Computed values

| Compound | Space group | Case | Theory | Remark | Relaxed ΔW$_{sep}$ per Li atom (bulk-to-surface E$_{seg}$, negative if embrittling) [eV] | Relative change in relaxed W$_{sep}$ vs. the pure crystal [%] |
|---|---|---|---|---|---|---|
| Cu | Fm$\bar{3}$m | (100) cleavage through a layer of substitutional Li on Cu sites, Li areal density 3.92 nm⁻², i.e. 1 per 4 in-plane primitive cells, uncharged cell, interlayer spacing 1.79 Å at the cut | PBEsol on rescaled r2SCAN geometries | the same calculation in r2SCAN missed its lab check | -0.64 | -11.1 |